rhombohedral Mg2TeSe in #160 by G0W0@HSE06 -> least direct gap by G0W0 from HSE06 3.60 eV, excess of the least direct gap over the band gap by G0W0 from HSE06 0.00 eV
chalcopyrite LiGaTe2 in I-42d by G0W0@HSE06 -> least direct gap by G0W0 from HSE06 3.11 eV, excess of the least direct gap over the band gap by G0W0 from HSE06 0.00 eV; vs lab value: band gap 2.31 eV (chalcopyrite)
trigonal Mo2TeS3 in #156, start: HSE06 by G0W0@HSE06 -> least direct gap by G0W0 from HSE06 1.11 eV, excess of the least direct gap over the band gap by G0W0 from HSE06 0.47 eV
chalcopyrite LiAlTe2 by G0W0@HSE06 -> least direct gap by G0W0 from HSE06 3.89 eV, excess of the least direct gap over the band gap by G0W0 from HSE06 0.00 eV
monoclinic BiGaSe3 in #11 by G0W0@HSE06 -> least direct gap by G0W0 from HSE06 1.35 eV, excess of the least direct gap over the band gap by G0W0 from HSE06 0.07 eV
monoclinic BaPtI6 in #15 by G0W0@HSE06 -> least direct gap by G0W0 from HSE06 2.39 eV, excess of the least direct gap over the band gap by G0W0 from HSE06 0.09 eV
tetragonal MgHgSe2 in #122 by G0W0@HSE06 -> least direct gap by G0W0 from HSE06 2.22 eV, excess of the least direct gap over the band gap by G0W0 from HSE06 0.00 eV
hexagonal Y2Si3O9 in #193 by G0W0@HSE06 -> least direct gap by G0W0 from HSE06 8.25 eV, excess of the least direct gap over the band gap by G0W0 from HSE06 0.21 eV